## Sr0.5Pb0.5Ti0.75Ge0.25O3/YGa0.5In0.5O3 on KTaO3(001)
a dielectric-dependent hybrid+SOC results
valence band offset E_v(Sr0.5Pb0.5Ti0.75Ge0.25O3) − E_v(YGa0.5In0.5O3): 0.946 eV
calculated band gap E_g of Sr0.5Pb0.5Ti0.75Ge0.25O3: 2.783 eV
calculated band gap E_g of YGa0.5In0.5O3: 5.299 eV

## BiITe/In2Se3-oct heterobilayer
r2SCAN+rVV10 with HSE06 band edges results
remark: this method failed a lab check: barrier for holes
valence band offset E_v(In2Se3-oct) − E_v(BiITe): -0.989 eV

## hexagonal AgCoO2(0001)/orthorhombic PbO(100)
r2SCAN+rVV10 results
work of separation: 0.92 J m-2
minimum interfacial distance: 2.71 Å
interfacial dipole shift: 1.52 eV

## BaTiO3/Ca0.5Pb0.5Hf0.5Ti0.5O3, (001) orientation, at the in-plane lattice constant of GdScO3
a dielectric-dependent hybrid+SOC results
remark: this method failed a lab check: barrier for electrons
conduction band offset E_c(Ca0.5Pb0.5Hf0.5Ti0.5O3) − E_c(BaTiO3): 0.954 eV

## BP(001) contacted by Sm
r2SCAN with HSE06 band edges results
remark: this method failed a lab check: a barrier's change between two contacts on one III–V crystal; this method failed a lab check: a barrier's change between two nitrides or other such compounds on Si or Ge; 4f levels left out
n-SBH: 0.88 eV
p-SBH: 1.07 eV

## cubic BP(100)/cubic ScN(100)
r2SCAN+rVV10 with HSE06 band edges results
valence band offset E_v(BP) − E_v(ScN): 0.23 eV
conduction band offset E_c(BP) − E_c(ScN): 1.26 eV

## P4/nmm LaCuOS(001) on Fdd2 Au2O3(110)
r2SCAN+rVV10 with HSE06 band edges results
valence band offset E_v(LaCuOS) − E_v(Au2O3): 0.50 eV
conduction band offset E_c(LaCuOS) − E_c(Au2O3): 0.86 eV

## cubic TaIr3(110)/cubic RuSi(110)
r2SCAN+rVV10 results
remark: this method failed a lab check: work of separation
work of separation: 5.16 J m-2

## In0.9375Ga0.0625As0.375P0.625/In0.25Al0.75As on InP(001)
HSE06+SOC results
conduction band offset E_c(In0.25Al0.75As) − E_c(In0.9375Ga0.0625As0.375P0.625): 0.683 eV
valence band offset E_v(In0.9375Ga0.0625As0.375P0.625) − E_v(In0.25Al0.75As): 0.099 eV
calculated band gap E_g of In0.9375Ga0.0625As0.375P0.625: 0.971 eV
calculated band gap E_g of In0.25Al0.75As: 1.753 eV

## Ag(111)/brookite-structured TiO2(001)
r2SCAN+rVV10 results
interfacial separation: 2.18 Å

## Au(111) on BaWO4(101) (scheelite structure)
r2SCAN+rVV10 results
interfacial separation: 2.64 Å

## oP10-CrB4(101)/orthorhombic BaI2(100)
r2SCAN+rVV10 results
minimum interfacial distance: 2.73 Å
interfacial dipole shift: 0.59 eV

## Cu(001) on SiO2(0001) (quartz structure)
r2SCAN+rVV10 results
interfacial separation: 2.91 Å

## Si(110) contacted by La2Sb
r²SCAN results
interfacial energy: 0.18 J m-2

## tetragonal Sn(110)/orthorhombic SnS(100)
r2SCAN+rVV10 results
minimum interfacial distance: 3.19 Å
interfacial dipole shift: 0.37 eV

## c-BN(110) contacted by CaSi
r2SCAN with HSE06 band edges results
remark: this method failed its lab check
n-SBH: 1.78 eV
p-SBH: 4.00 eV

## P63/mmc Ta3AlC2(0001) on Fddd RuGa2(001)
r2SCAN+rVV10 results
remark: this method failed a lab check: work of separation
work of separation: 4.73 J m-2

## Pt on BP(110)
r²SCAN results
interfacial energy: -0.01 J m-2

## tetragonal ZnGa2S4(100)/zinc-blende AlSb(110)
r2SCAN+rVV10 with HSE06 band edges results
valence band offset E_v(ZnGa2S4) − E_v(AlSb): -1.33 eV
conduction band offset E_c(ZnGa2S4) − E_c(AlSb): 0.69 eV

## cubic CrN(100)/tetragonal CdSnP2(100)
r2SCAN+rVV10 results
work of separation: 0.70 J m-2
minimum interfacial distance: 2.36 Å
interfacial dipole shift: -0.52 eV

## fluorite CaF2(110)/pyrochlore Ca2Ta2O7(110)
r2SCAN+rVV10 with HSE06 band edges results
valence band offset E_v(CaF2) − E_v(Ca2Ta2O7): -3.57 eV
conduction band offset E_c(CaF2) − E_c(Ca2Ta2O7): 2.21 eV

## I41/amd Zr9S2(001) on P42/mnm SnO2(100)
r2SCAN+rVV10 results
minimum interfacial distance: 2.02 Å
interfacial dipole shift: -2.22 eV

## substitutional Zr on the Co site at the CoSi2(111)/Si(111) interface, type B orientation, 1.95×10¹⁴ atoms/cm²
r²SCAN results
remark: another sort of site lies lower; a lone dopant may differ; an idealized interface; this method failed its lab check
electron SBH: 0.55 eV
SBH for holes: 0.23 eV

## Fe on amorphous SiO2
r²SCAN results
remark: a learned potential made the glass
metal gate effective work function: 4.164 eV
work function of the separated electrode: 3.963 eV

## Im-3m W(110) on Pnma IrGe(101)
r2SCAN+rVV10 results
work of separation: 4.75 J m-2
minimum interfacial distance: 2.53 Å
ΔΦ (W relative to IrGe): -0.20 eV

## Nb_Ti at the TiSi(111)/Si(001) interface, 1.12×10¹⁴ atoms/cm²
r²SCAN results
remark: an idealized interface; this method failed its lab check
electron SBH: 0.36 eV
SBH for holes: 0.42 eV

## Si(100) contacted by HfSi, with Pt segregation
r²SCAN results
interfacial energy: 1.15 J m-2

## hexagonal AlN(11-20)/cubic Na2Se(111)
r2SCAN+rVV10 results
work of separation: 0.45 J m-2
minimum interfacial distance: 2.34 Å
interfacial dipole shift: 1.35 eV

## zinc-blende BeTe(110)/cubic InP(110)
r2SCAN+rVV10 with dielectric-dependent hybrid r2SCAN band edges results
valence band offset E_v(BeTe) − E_v(InP): -0.04 eV

## hexagonal Ti5Si3(10-10)/HfO2(010) [Pbca]
r2SCAN+rVV10 results
remark: this method failed a lab check: work of separation
work of separation: 2.61 J m-2

## hexagonal NiAs(10-10)/cubic BaS(100)
r2SCAN+rVV10 results
minimum interfacial distance: 2.44 Å
interfacial dipole shift: 1.63 eV

## hexagonal Nb3Te4(10-10)/tetragonal Sn(110)
r2SCAN+rVV10 results
work of separation: 1.10 J m-2
minimum interfacial distance: 2.83 Å
ΔΦ (Nb3Te4 relative to Sn): -0.84 eV